First-principles data

## monoclinic hafnium dioxide, O-site vacancy, charge -1, spin 1/2, on the O site with 4 Hf at a mean 2.20 Å, about C1 symmetry, nucleus: Hf with 6 O at 2.09 to 2.21 Å, 3.26 Å from the atom with the most spin
hybrid DFT (HSE06) results
remark: hardly checked against measurements for such a metal; the orbital term is left out, and may be large; the isotropic part lacks core polarization
smallest-magnitude principal value of the ¹⁷⁷Hf hyperfine tensor: -2.81 MHz
intermediate-magnitude principal value of the ¹⁷⁷Hf hyperfine tensor: -24.0 MHz
¹⁷⁷Hf principal hyperfine coupling constant (largest in magnitude): -26.0 MHz